Simulation summary

[RPBE//r²SCAN+rVV10] CuCl2(001), reaction Cu* + NH3(g) → Cu(NH3)* at a top Cu atom (originally bonded to 4 Cl), 1.67 nm² cell (remark: not checked against measurements; a lower magnetic state may exist; its electronic state is in doubt): ligand-uptake reaction energy = 0.13 eV
[transition-state theory on r²SCAN+rVV10] bare Mo(110), reaction C6H17N2Si* + H2O → SiMe2(NMe2)2 + OH* at a full inhibitor layer of bis(dimethylamino)dimethylsilane (bound by SiMe2(NMe2)2 → SiC6H17N2* + ½ H2; 2.0 per nm²), 1.54 nm² cell, gas at 10 Pa (remark: this method missed its lab check on layers' densities and losses; includes a rearrangement of the surface; other bonds change too; the loss may only thin the layer): lg(r_net / s⁻¹) per site, competing pathways excluded, T = 150 °C = -1.9, lg(r_net / s⁻¹) per site, competing pathways excluded, T = 250 °C = -1.4, lg(r_net / s⁻¹) per site, competing pathways excluded, T = 350 °C = -1.1, lg(r_net / s⁻¹) per site, competing pathways excluded, T = 450 °C = -0.8
[harmonic transition-state theory on optB88-vdW//rev-vdW-DF2] step in which adsorbed Al(C2H5)3I and adsorbed TiI3 react to give adsorbed Al(C2H5)2I and adsorbed Ti(C2H5)I3 on Al-terminated Al3Ti(110) (remark: the same calculation in rev-vdW-DF2 missed its lab check on barriers; the barrier may be too low, as DFT didn't follow the whole path): lg(kf/s⁻¹) at 200 °C, site-normalised, unit coverages = 6.0, lg(kf/s⁻¹) at 300 °C, site-normalised, unit coverages = 7.0, lg(kf/s⁻¹) at 400 °C, site-normalised, unit coverages = 7.7, common logarithm of the rate constant of the back reaction in s⁻¹ per site, at 300 °C and unit coverages = 5.6
[RPBE//r²SCAN+rVV10] fivefold site on the (100) surface of ScF3, reaction ScCl* + F* + SiCl4(g) → ScCl2* + SiFCl3(g) at a top Sc atom (originally bonded to 5 F), 1.62 nm² surface cell (remark: not checked against measurements; a state may be metastable): ligand-uptake reaction energy = 0.32 eV
[r²SCAN (VASP)] Ge (P63/mmc), Bi-on-Ge substitutional defect at the (0001)-plane I3 (T2) SF, charge state +1 (remark: not checked against measurements): segregation energy at the site closest to the fault plane (negative = bound) = -0.003 eV
[transition-state theory on optB88-vdW//r²SCAN+rVV10] bare Cu(111) surface, reaction [CH3O3S]* + HfCp(NMe2)3 → NMe2* + [CH3O3S]Hf(C5H5)(NMe2)2 (HfCp(NMe2)3 = (cyclopentadienyl)tris(dimethylamido)hafnium) at a full inhibitor layer of methanesulfonic acid (bound by MeSO3H → CH3SO3* + ½ H2; 5.4 per nm²), 1.48 nm² slab cell, gas phase at 10 Pa (remark: not checked against measurements; a surface atom is drawn up, over an unknown barrier; an inhibitor lifts off the surface, over an unknown barrier; from a constrained structure, not a true saddle; the reference layer relaxed to a lower form; with estimated vibrations): log10 of the forward rate constant from the adsorbed state (s⁻¹) at 250 °C = -2.9
[DFT (LDA)] antipolar o-phase (Pbca) of Hf0.5Zr0.5O2 in which N replaces 6.25% of the host anions and charge-balancing vacancies take up 3.12% of the O sublattice, fully relaxed, single Hf16Zr16O58N4 SQS (remark: not checked against measurements): shortest edge length of the pseudo-cubic unit cell = 4.982 Å, pseudocubic lattice parameter bpc, with apc ≤ bpc ≤ cpc = 5.050 Å, largest pseudocubic lattice parameter = 5.160 Å
[a mean-field microkinetic model on r²SCAN+rVV10//rev-vdW-DF2 (worse than guessing on published processes)] thermal ALD of Ir on Ir(111) from Ir(acac)(CO)2, then NH3, doses: 10 Pa for 2 s then 100 Pa for 10 s, with 5 s purges, acac: acetylacetonate (remark: this model missed its lab check; the model has no sink for the precursor's carbon, so any that stays limits growth; self-limited growth, with solid C favoured): net Ir GPC at 300 °C = 0.54 atoms/nm²
[rev-vdW-DF2] H(ads) on CoSi(100) with mixed Co–Si termination and 14.1 Si(ads) per nm² already present, surface cell area 1.56 nm² (remark: this method missed its lab check on clean surfaces; the clean surface's cell may differ in width): change in adsorption energy relative to the clean surface (positive = weaker binding) = -0.23 eV
[r²SCAN+rVV10] Hf-doped SrTiO3 perovskite (1 Hf replacing Ti per 4 f.u.), pseudomorphic (110) layer, equibiaxial strain -2%, crystal symmetry P1, pseudocubic axis convention a ≤ b (remark: this method missed its lab check; for one orientation of the dopants; the cell is polar, so this may be a frozen ferroelectric's response; r2SCAN+rVV10 missed a lab check of how strain shifts anatase's soft mode; omits the quantum motion that keeps real SrTiO3 non-polar): frequency of the a-polarised soft phonon = 133 1/cm, soft TO mode frequency for E ∥ b = 125 1/cm, soft-mode frequency along the c axis = 68 1/cm, ratio of the soft-mode dielectric strength to the ionic permittivity along a = 0.11, soft-mode fraction of the ionic dielectric tensor component ε_ion,bb = 0.10, soft-mode dielectric strength normalised to the sum over all polar phonons (E ∥ c) = 0.87
[harmonic transition-state theory on RPBE//rev-vdW-DF2] elementary step Si2Cl6* + * → SiCl2SiCl3* + Cl* on NbSi2(10-12) with Si termination (remark: the reactant is unbound in this method, so this means little): log10(k1/s⁻¹), forward step, T = 200 °C = 4.7, log10(k1/s⁻¹), forward step, T = 300 °C = 6.0, log10(k1/s⁻¹), forward step, T = 400 °C = 6.9
[ωB97M-V//ωB97X-D3(BJ)] gas-phase fragmentation of the Sc(SiH3)3⁻ anion to Sc(SiH3)2⁻ and neutral SiH3 (remark: not checked against measurements; a ground state's spin is unsure; spin-contaminated): 0 K dissociation energy = 2.96 eV
[r²SCAN+rVV10] a free-standing (010) film of 6 cation layers cut from antipolar orthorhombic (Pbca) HfO2, indexed on a 10.0 × 5.2 × 5.0 Å cell, bare (remark: not checked against measurements; the k-mesh can miss a band edge): ionisation potential averaged over the two faces = 8.32 eV, electron affinity χ (two-surface average) = 4.33 eV, computed band gap (counting any surface states) = 3.99 eV
[transition-state theory on RPBE//r²SCAN+rVV10] otherwise hydrogen-covered silicon (001)-(2×1) surface, reaction SiH3Cl(g) → SiH2Cl* + H* (dissociative adsorption) at the two atoms of one dimer (bare Si and bare Si), 2.36 nm² surface cell (remark: r2SCAN+rVV10 missed its lab check on barriers): log10 of the reaction rate per free site in s⁻¹ from the gas at 1 Torr and 400 °C = 0.1, log10 of the reaction rate per free site in s⁻¹ from the gas at 1 Torr and 600 °C = 0.5, log10 of the reaction rate per free site in s⁻¹ from the gas at 1 Torr and 800 °C = 0.8, log10 of the reaction rate per free site in s⁻¹ from the gas at 1 Torr and 1000 °C = 1.0
[RPBE on r²SCAN geometries] Re-for-Ta substitution in amorphous TaN, averaged over sites (remark: not checked against measurements; a learned potential made the glass; other atoms move most in some hops; the electronic state varies in some hops; sites were chosen for an easy hop of the host's atom): jump barrier into an adjacent tantalum vacancy = 1.07 eV
[PBEsol on r²SCAN+rVV10 geometries] TiO2:Be (rutile, 1 Be_Ti + 1 V_O in 16 f.u.), space group P1, lowest-energy configuration sampled, fully relaxed at zero pressure, a ≤ b in the parent rutile frame (remark: this method missed its lab check; the rutile cell is partly reconstructed; the rutile cell can't hold a distortion that may lower it): ion-clamped dielectric constant in the a direction = 6.47, electronic dielectric constant ε∞ along b = 6.51, cc component of the high-frequency dielectric tensor ε∞ = 7.69
[binary-encounter-Bethe (BEB) theory on Hartree-Fock orbitals with an ωB97M-V threshold] gaseous PtO2, name: platinum dioxide (remark: not checked against measurements; its ionization threshold is unsure; Hartree-Fock's electronic state may differ from DFT's): total electron impact ionisation cross-section at 12 eV = 0.0498 Å², total electron impact ionisation cross-section at 15 eV = 0.407 Å², total electron impact ionisation cross-section at 20 eV = 1.59 Å², total electron impact ionisation cross-section at 30 eV = 3.80 Å², total electron impact ionisation cross-section at 50 eV = 5.92 Å², total electron impact ionisation cross-section at 70 eV = 6.65 Å²
[B2GP-PLYP-D3(BJ)//ωB97X-D3(BJ)] the gas-phase dissociative electron attachment e⁻ + GaCl2(StBu) → GaCl(StBu) + Cl⁻ (remark: not checked against measurements): thermochemical onset at 0 K = 0.68 eV
[transition-state theory on ωB97M-V//r²SCAN+rVV10] non-crystalline SiO2 with 4.1 surface OH groups per square nanometer, bis(cyclopentadienyl)ruthenium adsorbed on a full inhibitor layer of trimethoxy(propyl)silane (bound by Si(nPr)(OMe)3 + H* → SiC5H13O2* + CH4O; 2.8 per nm²), less one molecule per cell,, 1.45 nm² slab cell, gas phase at 10 Pa (remark: not checked against measurements; one patch of a glass that a learned potential made; the slab has a lower form; with estimated vibrations): common logarithm of the fraction of sites occupied by the intact molecule at equilibrium at 250 °C, disregarding reactions = -5.4
[rev-vdW-DF2] N(CH3)2* dissociation into CH3NCH2* + H* on ScSi(010) (Sc/Si termination, c < a < b setting) (remark: not checked against measurements; the program warned about an electronic state): reaction energy E_rxn, non-interacting separate adsorbates = 0.26 eV
[RPBE//rev-vdW-DF2] reaction CH3C(O)NC* + O* → CH2C(O)NC* + OH* on the Ni(111) surface (remark: not checked against measurements): reaction energy E_rxn, non-interacting separate adsorbates = 1.43 eV
[optB88-vdW//rev-vdW-DF2] the reaction SiI3OH* → SiI2OH* + I* on Si-terminated tetragonal MoSi2(112) (remark: not checked against measurements): reaction energy E_rxn, non-interacting separate adsorbates = -1.48 eV
[PBE0-D3(BJ)//ωB97X-D3(BJ)] the reactant complex of the gas-phase oxidative addition W(CO)5 + SiH2Cl2 → W(SiH2Cl)Cl(CO)5, singlet (remark: not checked against measurements): ΔH(298 K) relative to separated reactants = -98.5 kJ/mol
[DFT-r2SCAN] amorphous mixed oxide of indium, gallium and zinc in the atomic proportions 1:1:2, Zn atom (bonded to 4 O at 1.99 to 2.04 Å), pristine, quenched model 3 (remark: such values missed their lab check; a learned potential made the glass): ⁶⁷Zn quadrupolar coupling constant C_Q = 24.4 MHz, EFG tensor asymmetry = 0.13